| Crystal | Symmetry | Theory | μ<sub>0M</sub> [T] |
|---|---|---|---|
| Cr2 S3 | P-31c | DFT (r2SCAN) | 0.20 |
| Ba2 Na3 Np1 O6 | C2/m | r²SCAN+U | 0.11 |